Computed values

Compound	Symmetry	Functional	Estimated energy of Ce³⁺'s lowest 4f-5d absorption [eV]
Sr4SiN4	P-1	r2SCAN+U ΔSCF, scaled to measurement	1.34